Calculated properties

## As1 Cl3 F6 S1 (P2₁2₁2₁, orthorhombic)
r²SCAN+rVV10 results
formation energy: -1.63 eV per atom

## NbS2 (P63/mmc)
r²SCAN+rVV10 results
formation energy: -1.21 eV per atom
experimental value: NbS2 (phase not stated): formation enthalpy = -356 kJ/mol (298.15 K)

## C1 Mn6 N1 Zn2 (P4/mmm, tetragonal)
r2SCAN meta-GGA results
formation energy: -0.25 eV per atom

## ordered Cs₀.₇₅Rb₀.₂₅Cl (Cmmm, orthorhombic)
r²SCAN+rVV10 results
formation energy: -2.29 eV per atom

## TiVGeC (P-3m1)
r2SCAN meta-GGA results
formation energy: -0.71 eV per atom

## As1 C2 P1 Ta4 (P6̄m2, hexagonal)
r2SCAN meta-GGA results
formation energy: -0.75 eV per atom

## Al1 Ni3 O6 (P3̄m1, trigonal)
r²SCAN+U results
formation energy: -1.52 eV per atom

## Pd1 Rh1 Ti6 (Cmmm, orthorhombic)
r2SCAN meta-GGA results
formation energy: -0.35 eV per atom

## In1 La2 Y3 (Cmmm, orthorhombic)
r2SCAN meta-GGA results
formation energy: -0.18 eV per atom

## Ba1 F8 Ni2 (C2, monoclinic)
r²SCAN+U results
formation energy: -2.55 eV per atom

## Eu1 F8 K1 Pd2 (I422, tetragonal)
r2SCAN meta-GGA results
formation energy: -2.54 eV per atom

## Sc2Mn3Fe (Cmcm)
r2SCAN meta-GGA results
formation energy: -0.07 eV per atom

## Ir1 Rh1 Ti4 (C2/m, monoclinic)
r2SCAN meta-GGA results
formation energy: -0.73 eV per atom

## Sr4Zn6F19 (I23)
r2SCAN meta-GGA results
formation energy: -3.15 eV per atom

## CuAu2GeTe4 (I-4)
r²SCAN+rVV10 results
formation energy: -0.04 eV per atom

## orthorhombic copper germanate (Pmma, orthorhombic)
r2SCAN meta-GGA results
formation energy: -1.36 eV per atom

## Cu1 O9 Sb2 Sr3 (C2/m, monoclinic)
r²SCAN+U results
formation energy: -2.27 eV per atom

## Cu7 Ni1 Zn4 (P1̄, triclinic)
r2SCAN meta-GGA results
formation energy: -0.07 eV per atom

## C5H8Cl8N6O4P6 (P-1)
r²SCAN+rVV10 results
formation energy: -0.65 eV per atom

## Ta3 V2 W3 (Immm, orthorhombic)
r2SCAN meta-GGA results
formation energy: -0.06 eV per atom

## Rb2AgPdF6 (Fm-3m)
r2SCAN meta-GGA results
formation energy: -2.13 eV per atom

## Ca2 Ga4 Ir1 Zn3 (P4̄m2, tetragonal)
r2SCAN meta-GGA results
formation energy: -0.43 eV per atom

## O8 P2 Pu1 Rb3 (C2/m, monoclinic)
r²SCAN+U results
formation energy: -2.78 eV per atom

## La2 Mn1 O6 (C2/c, monoclinic)
r²SCAN+U results
formation energy: -2.73 eV per atom